Relaxed structures from a DFT study of Ca on Al's site at the threading mixed (a+c) dislocation in AlN (P63mc)

They can include metastable forms and reference structures, such as a clean host or a free molecule. Learned potentials proposed many of the starting structures, and made any amorphous part.

The defect in the dipole's cell (Al335CaN336, charge -1), relaxed in r2SCAN:
672
Lattice="18.421 -18.8895 1.8583 18.7425 18.8895 -2.6399 0 0 9.9566" pbc="T T T"
N 22.885 11.658 -1.551
N 16.702 11.738 -1.477
Al 27.488 7.223 -1.419
N 19.825 11.695 -1.433
N 15.29 14.499 -1.377
Al 25.932 9.853 -1.271
N 18.457 14.414 -1.26
N 21.544 14.377 -1.29
Al 24.432 7.21 -1.076
Al 13.498 9.943 -1.145
Al 26.044 4.579 -1.035
Al 15.111 7.203 -0.995
Al 22.87 9.873 -1.002
Al 24.452 12.522 -1.025
N 17.296 17.146 -0.984
N 20.375 17.099 -0.99
Al 18.258 7.213 -0.882
Al 21.365 7.202 -0.907
Al 16.652 9.919 -0.943
Al 19.783 9.894 -0.894
Al 15.134 12.654 -0.94
Al 27.878 2.008 -0.757
Al 16.834 4.514 -0.792
Al 19.956 4.518 -0.762
Al 23.029 4.519 -0.833
Al 18.294 12.597 -0.804
Al 21.397 12.571 -0.829
Al 34.464 1.006 -0.677
Al 31.397 1.257 -0.676
Al 24.846 1.848 -0.665
Al 18.683 1.819 -0.569
Al 21.77 1.819 -0.59
Al 16.942 15.328 -0.617
Al 20.053 15.286 -0.589
Al 29.575 -0.491 -0.524
Al 23.593 -0.88 -0.366
Al 26.662 -0.81 -0.371
Al 18.888 18.016 -0.294
Al 25.462 -3.565 -0.089
Al 9.435 0.45 -0.071
N 31.777 4.631 -0.101
N 30.382 -4.289 -0.01
Al 6.542 0.777 0.05
Al 3.48 0.871 0.048
Al 33.372 3.723 -0.026
N 7.102 4.417 -0.015
Al 28.649 -3.453 0.13
Al 27.195 -6.241 0.202
Al 13.178 -3.684 0.237
N 8.842 7.102 0.308
Al 5.432 3.539 0.383
N 28.948 4.61 0.373
N 10.378 4.269 0.484
N 27.418 7.252 0.457
N 10.411 9.918 0.468
Al 30.357 -6.126 0.557
N 8.707 -4.663 0.629
Al 8.622 3.431 0.603
N 25.888 9.885 0.612
Al 11.764 -6.375 0.706
Al 7.201 6.209 0.702
N 11.968 7.115 0.66
N 7.163 -7.275 0.788
N 26.016 4.564 0.843
N 24.405 7.213 0.812
N 13.521 9.942 0.771
N 32.627 -1.594 0.901
Al 30.493 3.828 0.867
Al 28.999 6.396 0.862
N 15.125 7.19 0.917
N 22.844 9.89 0.89
N 24.403 12.562 0.862
Al 10.245 -9.012 0.975
Al 10.265 -3.884 0.996
N 13.678 4.409 0.969
Al 10.365 6.123 1.048
N 18.266 7.205 1.022
N 21.36 7.2 0.988
Al 27.465 9.005 1.035
N 16.662 9.918 0.964
N 19.775 9.9 1.005
N 15.154 12.661 0.968
Al 32.222 -3.415 1.094
N 27.923 1.928 1.128
N 16.853 4.493 1.116
N 19.969 4.504 1.139
N 23.032 4.507 1.06
N 18.283 12.609 1.098
N 21.365 12.596 1.067
Al 8.734 -6.413 1.2
N 5.809 -4.575 1.16
N 34.484 1.034 1.229
N 31.402 1.408 1.231
N 24.866 1.823 1.238
Al 11.939 8.972 1.204
N 12.501 1.609 1.333
N 15.607 1.761 1.321
N 18.703 1.799 1.333
N 21.79 1.801 1.311
Al 25.976 6.347 1.317
N 16.906 15.337 1.284
N 20.006 15.317 1.312
N 29.554 -0.555 1.354
Al 27.569 3.718 1.38
Al 13.556 6.256 1.424
Al 24.403 8.986 1.372
Al 13.516 11.781 1.365
N 7.786 -1.968 1.496
N 20.53 -0.908 1.545
N 23.611 -0.902 1.534
N 26.671 -0.849 1.524
Al 12.161 3.437 1.545
Al 15.075 9.02 1.463
Al 22.903 11.653 1.537
N 4.714 -1.836 1.596
N 11.32 -1.33 1.636
N 14.355 -0.996 1.64
N 17.443 -0.919 1.577
Al 34.254 -0.805 1.579
Al 16.713 6.312 1.603
Al 19.837 6.31 1.64
Al 22.924 6.305 1.551
Al 18.219 9.009 1.584
Al 21.329 8.987 1.555
Al 16.689 11.72 1.592
Al 19.824 11.681 1.646
N 18.845 18.05 1.605
N 22.331 -14.382 1.704
N 19.21 -14.327 1.713
Al 7.37 -3.749 1.723
N 22.353 -3.619 1.749
Al 15.322 3.58 1.724
Al 24.602 3.632 1.659
Al 15.257 14.447 1.684
N 16.104 -14.277 1.848
N 19.251 -3.613 1.765
N 25.485 -3.596 1.819
Al 31.316 -0.516 1.751
N 9.41 0.482 1.792
Al 18.45 3.612 1.784
Al 21.545 3.61 1.764
N 33.425 3.778 1.839
Al 18.435 14.38 1.812
Al 21.53 14.356 1.793
Al 18.817 -17.971 1.913
N 20.941 -11.678 1.866
N 24.089 -11.731 1.931
N 22.558 -9.015 1.94
N 20.947 -6.314 1.885
N 24.073 -6.32 1.929
N 16.179 -3.633 1.87
N 6.554 0.817 1.94
N 3.505 0.896 1.948
Al 26.463 0.984 1.896
Al 29.542 1.313 1.922
N 17.834 -11.641 1.956
N 19.437 -8.987 1.958
N 17.849 -6.304 1.967
Al 4.378 -3.645 1.972
N 28.673 -3.48 2.031
Al 14.128 0.832 2.015
Al 17.2 0.896 1.999
Al 20.286 0.905 1.987
Al 23.375 0.917 1.952
Al 33.034 1.993 2.038
N 16.347 -8.975 2.132
N 25.703 -9.024 2.066
N 27.223 -6.261 2.112
N 13.154 -3.757 2.104
Al 17.278 17.095 2.084
Al 20.349 17.073 2.087
Al 20.73 -15.292 2.2
N 14.745 -11.614 2.243
N 14.781 -6.339 2.186
Al 19.024 -1.802 2.219
Al 22.11 -1.8 2.199
Al 25.202 -1.766 2.216
Al 28.297 -1.637 2.222
Al 11.17 0.52 2.18
Al 17.644 -15.25 2.259
Al 15.951 -1.825 2.29
Al 9.484 -1.495 2.334
Al 6.333 -1.019 2.274
Al 3.227 -0.924 2.322
N 5.46 3.572 2.289
Al 19.374 -12.572 2.437
Al 22.479 -12.612 2.419
N 13.263 -8.969 2.44
Al 20.823 -4.505 2.389
Al 23.944 -4.496 2.417
Al 12.9 -1.968 2.398
Al 20.989 -9.897 2.511
Al 19.411 -7.197 2.529
Al 22.514 -7.208 2.504
N 30.407 -6.138 2.479
Al 17.746 -4.504 2.461
N 8.638 3.434 2.493
Al 16.301 -12.533 2.61
Al 17.902 -9.878 2.614
Al 24.112 -9.926 2.561
Al 25.655 -7.192 2.613
N 11.713 -6.339 2.586
Al 27.123 -4.411 2.569
Al 8.187 1.591 2.648
Al 5.103 1.743 2.648
Al 2.018 1.805 2.641
N 30.42 3.754 2.645
N 7.23 6.227 2.611
N 11.705 -11.589 2.665
Al 16.348 -7.201 2.695
Al 14.721 -4.552 2.656
N 28.932 6.408 2.729
Al 27.251 -9.944 2.759
N 10.141 -3.658 2.766
Al 31.98 4.656 2.84
Al 14.834 -9.86 2.869
N 10.193 -8.987 2.854
Al 28.803 -7.118 2.874
N 27.413 8.995 2.92
Al 13.295 -7.21 3.007
N 32.165 -3.449 2.969
Al 7.104 4.376 3.046
N 10.421 6.124 2.97
Al 13.254 -12.506 3.052
N 8.681 -6.357 3.078
Al 11.702 -4.553 3.101
Al 30.426 -4.3 3.078
N 11.973 8.958 3.121
N 27.489 3.656 3.235
N 25.926 6.315 3.206
Al 11.78 -9.849 3.256
N 13.584 6.24 3.334
N 24.365 8.97 3.261
N 13.541 11.784 3.282
Al 10.256 -7.245 3.448
N 12.143 3.447 3.437
Al 29.014 4.675 3.396
N 22.885 6.281 3.445
Al 8.811 7.09 3.369
N 15.092 9.015 3.374
N 22.886 11.658 3.427
N 34.224 -0.794 3.466
N 16.709 6.298 3.508
N 19.813 6.293 3.54
N 18.218 9.007 3.487
N 21.31 8.98 3.451
Al 10.383 9.914 3.53
N 16.703 11.733 3.5
N 19.828 11.688 3.545
N 7.274 -3.664 3.589
N 31.285 -0.544 3.616
N 15.3 3.56 3.63
N 24.543 3.591 3.551
Al 10.422 4.296 3.569
Al 27.478 7.253 3.576
N 15.291 14.486 3.6
Al 8.827 -4.623 3.746
N 18.416 3.587 3.688
N 21.499 3.579 3.663
Al 11.949 7.125 3.72
Al 25.93 9.862 3.707
N 18.465 14.394 3.715
N 21.545 14.376 3.688
N 18.841 -17.944 3.821
N 26.418 0.941 3.79
N 29.528 1.312 3.812
Al 13.498 9.941 3.833
Al 7.212 -7.257 3.884
N 4.314 -3.6 3.864
N 14.102 0.799 3.911
N 17.164 0.864 3.898
N 20.241 0.872 3.887
N 23.324 0.877 3.853
N 33.041 1.997 3.893
Al 24.431 7.21 3.902
Al 32.625 -1.662 3.97
Al 13.656 4.451 4.03
Al 26.066 4.576 3.956
Al 15.111 7.202 3.983
Al 16.652 9.915 4.036
Al 22.87 9.873 3.977
Al 24.452 12.525 3.954
Al 15.135 12.647 4.038
N 17.312 17.094 3.984
N 20.377 17.095 3.989
N 20.761 -15.267 4.099
N 18.983 -1.833 4.118
N 22.07 -1.833 4.1
N 25.165 -1.805 4.116
N 28.252 -1.693 4.111
N 11.152 0.552 4.055
Al 23.034 4.52 4.149
Al 18.258 7.212 4.097
Al 21.366 7.2 4.072
Al 19.784 9.89 4.085
Al 21.397 12.57 4.149
N 17.684 -15.216 4.151
N 15.91 -1.861 4.186
N 9.425 -1.384 4.236
N 6.277 -0.965 4.177
N 3.176 -0.879 4.223
Al 27.882 2.029 4.222
Al 16.835 4.514 4.187
Al 19.957 4.518 4.218
Al 18.297 12.586 4.176
N 22.495 -12.588 4.321
N 19.383 -12.548 4.331
Al 5.823 -4.597 4.257
N 20.794 -4.525 4.289
N 23.928 -4.519 4.324
N 12.881 -2.021 4.277
Al 34.507 0.938 4.311
Al 31.415 1.221 4.319
Al 24.846 1.848 4.322
N 20.988 -9.886 4.411
N 19.389 -7.2 4.425
N 22.507 -7.214 4.407
N 17.706 -4.528 4.354
Al 12.502 1.674 4.403
Al 15.592 1.791 4.395
Al 18.683 1.818 4.409
Al 21.771 1.819 4.389
Al 16.948 15.299 4.358
Al 20.052 15.283 4.388
Al 17.357 -17.024 4.547
N 16.31 -12.488 4.494
N 17.889 -9.859 4.505
N 24.124 -9.92 4.468
N 25.664 -7.205 4.526
N 14.661 -4.581 4.54
N 27.121 -4.446 4.485
Al 29.567 -0.49 4.498
N 8.138 1.654 4.54
N 1.984 1.848 4.541
N 5.067 1.791 4.548
N 16.309 -7.203 4.582
Al 7.734 -2.044 4.595
Al 20.511 -0.889 4.622
Al 23.593 -0.879 4.614
Al 26.662 -0.804 4.612
N 27.279 -9.955 4.675
Al 4.683 -1.868 4.674
Al 11.289 -1.213 4.731
Al 14.341 -0.954 4.716
Al 17.428 -0.895 4.655
N 31.968 4.691 4.747
Al 18.88 18.011 4.679
Al 19.259 -14.363 4.783
Al 22.353 -14.412 4.775
N 14.807 -9.839 4.754
N 28.833 -7.139 4.792
Al 19.239 -3.594 4.843
Al 22.335 -3.598 4.823
Al 33.512 3.659 4.787
N 13.253 -12.46 4.94
Al 20.954 -11.692 4.944
N 13.241 -7.226 4.892
Al 25.464 -3.563 4.89
Al 9.436 0.449 4.907
Al 16.251 -14.283 4.954
Al 24.082 -11.744 5
Al 17.876 -11.65 5.045
Al 19.449 -8.983 5.04
Al 22.552 -9.012 5.014
Al 17.856 -6.29 5.049
Al 20.94 -6.301 4.962
Al 24.056 -6.302 5.002
N 11.619 -4.629 4.97
N 30.385 -4.292 4.97
Al 16.178 -3.607 4.955
Al 6.545 0.776 5.029
Al 3.487 0.868 5.029
N 7.107 4.417 4.962
N 11.736 -9.851 5.135
Al 25.682 -9.022 5.133
Al 28.653 -3.451 5.115
Al 16.376 -8.968 5.214
Al 27.196 -6.241 5.18
Al 13.179 -3.682 5.214
N 28.911 4.736 5.222
Al 14.835 -11.607 5.328
N 10.198 -7.267 5.327
Al 14.802 -6.318 5.28
N 8.844 7.103 5.286
Al 5.44 3.539 5.361
N 10.412 9.919 5.447
Al 13.312 -8.98 5.539
Al 30.357 -6.129 5.536
Al 30.473 3.941 5.536
N 10.38 4.27 5.462
N 27.425 7.277 5.458
N 8.708 -4.663 5.607
Al 8.625 3.432 5.583
N 11.969 7.116 5.638
N 25.886 9.893 5.591
Al 11.768 -11.603 5.745
Al 11.766 -6.372 5.684
Al 7.203 6.21 5.681
N 7.162 -7.27 5.765
N 26.073 4.552 5.835
N 24.409 7.212 5.787
N 13.521 9.943 5.75
N 24.402 12.565 5.841
Al 10.25 -9.013 5.949
N 32.621 -1.619 5.872
N 13.679 4.409 5.948
Al 29.012 6.436 5.866
N 15.126 7.19 5.896
N 16.662 9.919 5.943
N 22.845 9.889 5.868
N 15.153 12.663 5.948
Al 10.266 -3.882 5.974
N 23.047 4.506 6.039
Al 10.367 6.124 6.027
N 18.267 7.205 6
N 21.363 7.199 5.967
Al 27.465 9.025 6.02
N 19.776 9.901 5.984
N 21.365 12.596 6.045
N 5.809 -4.573 6.138
Al 32.215 -3.426 6.066
N 27.916 1.948 6.089
N 16.855 4.493 6.095
N 19.974 4.504 6.117
N 18.281 12.613 6.079
Al 8.736 -6.413 6.177
N 34.578 0.88 6.192
N 31.495 1.31 6.209
N 24.866 1.817 6.217
Al 11.94 8.973 6.182
N 29.547 -0.538 6.346
N 12.501 1.609 6.311
N 15.607 1.761 6.299
N 18.703 1.8 6.312
N 21.791 1.8 6.289
Al 25.983 6.342 6.289
Al 24.405 8.985 6.35
Al 13.516 11.783 6.344
N 16.9 15.346 6.267
N 20.005 15.317 6.29
N 17.328 -16.986 6.446
Al 27.689 3.749 6.401
Al 13.557 6.256 6.402
Al 15.075 9.02 6.442
N 7.786 -1.968 6.474
N 20.529 -0.907 6.523
N 23.609 -0.903 6.513
N 26.666 -0.844 6.502
Al 12.162 3.437 6.523
Al 22.93 6.304 6.53
Al 21.33 8.988 6.533
Al 22.903 11.653 6.515
N 4.714 -1.836 6.575
N 11.321 -1.329 6.614
N 14.355 -0.995 6.618
N 17.443 -0.918 6.556
Al 34.262 -0.886 6.564
Al 24.631 3.629 6.629
Al 16.714 6.312 6.581
Al 19.839 6.31 6.619
Al 18.219 9.01 6.562
Al 16.688 11.722 6.571
Al 19.823 11.684 6.625
N 18.84 18.05 6.581
N 22.344 -14.38 6.677
N 19.245 -14.324 6.674
Al 7.371 -3.749 6.702
N 19.252 -3.611 6.743
N 22.353 -3.618 6.727
Al 31.295 -0.512 6.741
Al 15.323 3.581 6.702
Al 21.554 3.61 6.741
Al 15.254 14.451 6.663
N 16.223 -14.23 6.808
N 20.95 -11.676 6.843
N 16.179 -3.632 6.848
N 25.485 -3.594 6.797
N 9.411 0.482 6.77
Al 18.453 3.612 6.762
Al 18.431 14.388 6.792
Al 21.528 14.357 6.771
Al 18.833 -17.975 6.907
N 24.093 -11.73 6.909
N 17.855 -11.629 6.937
N 19.443 -8.982 6.937
N 22.561 -9.013 6.917
N 17.852 -6.3 6.944
N 20.949 -6.312 6.863
N 24.074 -6.318 6.907
N 6.556 0.817 6.918
N 3.51 0.896 6.928
Al 23.378 0.917 6.931
Al 26.489 0.999 6.862
Al 29.647 1.599 6.934
Al 33.148 1.876 6.911
N 25.704 -9.023 7.044
Al 4.378 -3.644 6.951
N 28.673 -3.477 7.013
Al 14.128 0.833 6.994
Al 17.2 0.897 6.978
Al 20.287 0.907 6.965
N 16.355 -8.964 7.103
N 27.224 -6.259 7.09
N 13.154 -3.756 7.082
Al 17.27 17.118 7.071
Al 20.345 17.075 7.062
Al 20.751 -15.29 7.176
N 14.796 -11.577 7.207
N 14.782 -6.336 7.165
Al 19.025 -1.801 7.198
Al 22.11 -1.8 7.177
Al 25.202 -1.762 7.193
Al 28.302 -1.617 7.19
Al 11.17 0.52 7.158
Al 17.701 -15.239 7.252
Al 15.951 -1.824 7.268
Al 9.484 -1.495 7.312
Al 6.332 -1.019 7.252
Al 3.225 -0.923 7.301
N 30.107 3.506 7.251
N 5.473 3.573 7.269
Al 19.387 -12.572 7.414
Al 22.485 -12.612 7.398
N 13.27 -8.966 7.425
Al 17.748 -4.501 7.439
Al 20.823 -4.504 7.367
Al 23.945 -4.495 7.395
Al 12.9 -1.968 7.376
Al 20.993 -9.896 7.489
Al 24.114 -9.925 7.539
Al 19.413 -7.194 7.507
Al 22.515 -7.207 7.482
N 30.407 -6.138 7.458
Al 27.123 -4.408 7.546
N 8.644 3.435 7.474
Al 16.33 -12.525 7.601
N 11.706 -11.578 7.61
Al 17.909 -9.87 7.59
Al 25.655 -7.191 7.591
N 11.714 -6.336 7.563
Al 14.721 -4.55 7.635
Al 8.188 1.591 7.627
Al 5.104 1.744 7.626
Al 2.019 1.809 7.616
N 7.234 6.228 7.59
Al 27.252 -9.943 7.737
Al 16.352 -7.194 7.672
N 10.141 -3.656 7.744
Ca 32.091 4.4 7.686
N 10.199 -8.983 7.829
N 28.968 6.323 7.755
Al 14.852 -9.839 7.859
Al 28.802 -7.117 7.852
N 32.162 -3.448 7.949
N 10.422 6.124 7.949
N 27.418 8.981 7.902
Al 13.307 -12.425 8.007
Al 13.296 -7.205 7.988
Al 7.109 4.377 8.026
N 8.681 -6.355 8.055
Al 11.702 -4.551 8.08
Al 30.421 -4.295 8.053
N 11.974 8.959 8.099
Al 11.784 -9.85 8.242
N 25.919 6.312 8.174
N 24.364 8.969 8.239
N 27.481 3.653 8.279
N 13.584 6.241 8.312
Al 8.813 7.091 8.347
N 13.542 11.788 8.261
Al 10.258 -7.242 8.426
N 12.143 3.447 8.415
Al 29.089 4.554 8.447
N 22.884 6.281 8.425
N 15.092 9.017 8.353
N 21.309 8.982 8.429
N 34.209 -0.776 8.465
N 24.532 3.586 8.519
Al 10.42 4.295 8.546
N 16.709 6.299 8.486
N 19.812 6.293 8.519
N 18.217 9.009 8.465
Al 10.384 9.915 8.509
N 7.273 -3.663 8.568
N 31.292 -0.532 8.618
N 15.3 3.56 8.609
N 21.495 3.578 8.639
Al 8.827 -4.622 8.724
N 18.415 3.587 8.666
Al 11.95 7.126 8.699
N 18.859 -17.952 8.803
N 4.312 -3.599 8.843
N 23.323 0.875 8.833
N 26.417 0.933 8.771
N 29.533 1.321 8.817
N 33 2.094 8.832
Al 7.211 -7.252 8.864
N 14.101 0.799 8.889
N 17.163 0.864 8.877
N 20.24 0.872 8.866
Al 32.623 -1.659 8.95
N 11.151 0.552 9.034
Al 13.655 4.451 9.009
N 20.798 -15.265 9.079
N 17.801 -15.223 9.137
N 18.983 -1.833 9.097
N 22.069 -1.834 9.078
N 25.164 -1.808 9.095
N 28.253 -1.695 9.09
N 15.044 -15.39 9.177
Al 5.822 -4.595 9.236
N 15.91 -1.861 9.164
N 9.424 -1.383 9.215
N 6.275 -0.965 9.155
N 3.174 -0.878 9.202
N 22.503 -12.587 9.301
N 19.397 -12.544 9.312
N 17.706 -4.526 9.332
N 20.793 -4.526 9.267
N 23.926 -4.519 9.302
N 12.88 -2.022 9.256
N 20.991 -9.884 9.389
N 24.126 -9.919 9.447
N 19.389 -7.201 9.404
N 22.507 -7.213 9.386
Al 12.502 1.674 9.382
Al 15.591 1.791 9.373
Al 17.348 -17.02 9.498
N 16.314 -12.519 9.491
N 17.891 -9.863 9.483
N 25.664 -7.205 9.505
N 14.66 -4.583 9.519
N 27.118 -4.447 9.463
N 8.136 1.654 9.518
N 5.063 1.791 9.526
N 1.975 1.85 9.519
N 16.313 -7.2 9.561
Al 7.732 -2.043 9.573
Al 17.428 -0.895 9.633
Al 20.511 -0.889 9.6
N 27.28 -9.954 9.654
N 14.826 -9.825 9.743
Al 4.681 -1.866 9.652
Al 11.288 -1.213 9.709
Al 14.341 -0.954 9.694
Al 19.307 -14.357 9.774
Al 22.369 -14.411 9.756
N 13.24 -12.334 9.833
N 28.834 -7.138 9.771
Al 19.239 -3.593 9.821
Al 22.334 -3.599 9.801
Al 16.308 -14.343 9.893
Al 20.961 -11.688 9.923
N 13.238 -7.228 9.871
Al 20.94 -6.301 9.941
N 11.617 -4.63 9.949
Al 16.178 -3.608 9.933
Al 17.877 -11.657 10.021
Al 24.085 -11.742 9.979
Al 19.45 -8.985 10.018
Al 22.554 -9.01 9.992
Al 17.857 -6.288 10.028
Al 24.056 -6.302 9.98
N 11.715 -9.852 10.124
Al 25.683 -9.022 10.112
Al 16.385 -8.963 10.199
Al 14.818 -11.609 10.302
N 10.194 -7.267 10.306
Al 14.802 -6.321 10.258
Al 13.308 -8.989 10.511
Al 11.797 -11.619 10.735
N 17.31 -16.987 11.409
